Calculated properties

## Os2BaO6 (P-31m)
SevenNet-l3i5 (machine-learned potential) results
bulk modulus K: 83 GPa

## Bi3Al3K2CsH3 (R3)
SevenNet-l3i5 (machine-learned potential) results
bulk modulus K: 19 GPa

## TiZrSi (I4/mmm)
PBEsol results
bulk modulus K: 141 GPa

## MoCr3V6 (Amm2)
PET-OMat-S (machine-learned potential) results
bulk modulus K: 200 GPa

## HfCuP (P-6m2)
PBEsol results
bulk modulus K: 177 GPa

## In2NaKBr4 (P2/m)
PBEsol results
bulk modulus K: 19 GPa

## Ca5MgSSe5 (Cm)
PET-OMat-S+D3(BJ) (machine-learned potential) results
bulk modulus K: 55 GPa

## CuAsN2 (I-42d)
PET-OMAD-S (machine-learned potential) results
bulk modulus K: 161 GPa

## Al2AgCuC2O2Cl8 (P1)
MACE-MPA-0+D3(BJ) (machine-learned potential) results
bulk modulus K: 8 GPa

## TlPO4 (Cmcm)
PBEsol results
bulk modulus K: 71 GPa

## InPdPt (C2/m)
PBEsol results
bulk modulus K: 179 GPa

## MnLaSi3 (I4mm)
PET-OMat-S (machine-learned potential) results
bulk modulus K: 106 GPa

## Cd6S5Se (C222)
Stillinger-Weber (force field) results
bulk modulus K: 60 GPa

## Nb2SrKO6 (P4/mmm)
SevenNet-0 (machine-learned potential) results
bulk modulus K: 170 GPa

## chalcopyrite GaInSb2
PET-MAD-S 1.6 (machine-learned potential) results
bulk modulus K: 45 GPa

## GaAg2SrGe (I4mm)
MACE-MPA-0 (machine-learned potential) results
bulk modulus K: 55 GPa

## Cu2SnSTeSe (P21)
MACE-MPA-0 (machine-learned potential) results
bulk modulus K: 48 GPa

## Ru4Cr3V (Im-3m)
PBEsol results
bulk modulus K: 261 GPa

## ZnTi3C2 (P6_3/mmc)
PET-MAD-S 1.6 (machine-learned potential) results
bulk modulus K: 147 GPa

## CuRhTi4 (Cmmm)
PBEsol results
bulk modulus K: 157 GPa

## Cu6Pt3NiCo2 (C2/m)
SevenNet-0 (machine-learned potential) results
bulk modulus K: 183 GPa

## Zn3S2Te (R3m)
PET-OMAD-S (machine-learned potential) results
bulk modulus K: 63 GPa

## AlZnY2 (P4/mmm)
HSE06 results
bulk modulus K: 64 GPa

## Sn3HfS8 (P2)
PBEsol results
bulk modulus K: 75 GPa

## Ag2HgSnTe4 (I-42m)
PBEsol results
bulk modulus K: 45 GPa

## Sc2ZrAlC (P4/mmm)
MACE-MPA-0 (machine-learned potential) results
bulk modulus K: 105 GPa

## Nb6Cu3Ag (Amm2)
PET-OMat-S (machine-learned potential) results
bulk modulus K: 155 GPa

## Mo2Ti3Mn (R-3m)
HSE06 results
bulk modulus K: 176 GPa

## WRu3AlGa (I4/mmm)
PET-MAD-S 1.6 (machine-learned potential) results
bulk modulus K: 217 GPa

## MnRb2Cl4Br2 (I4/mmm)
PET-OMat-S (machine-learned potential) results
bulk modulus K: 11 GPa

## TaRu3Al2 (P4/mmm)
PBEsol results
bulk modulus K: 237 GPa

## In2SeS (P2/m)
HSE06+D3(BJ) results
bulk modulus K: 34 GPa